Simulation summary

- ferrous chloride [No. 4]: rVV10 (remark: not the ground state) mean bond length between the Fe site and its 4 nearest neighbours 2.474 angstrom
- cuprous ferrite [No. 12]: DFT-PBEsol mean bond length between the Fe site and its 4 nearest neighbours 1.981 angstrom
- FeGeO2 [No. 8]: r²SCAN+rVV10 mean bond length between the Fe site and its 4 nearest neighbours 2.053 angstrom
- Cu4FeSi2S7 [No. 5]: DFT-HSE06 (remark: not the ground state) mean bond length between the Fe site and its 4 nearest neighbours 2.368 angstrom
- ferrous pyrophosphate [No. 14]: DFT-r2SCAN mean bond length between the Fe site and its 4 nearest neighbours 2.078 angstrom